First-principles data

Ca5SbP2 in I4/mcm, tetragonal, neutral Ca-site vacancy (3-fold site), 32-atom cell; PBEsol; density of states N(E) averaged over approximately E_F ± 0.4 eV 0.233 states/eV per atom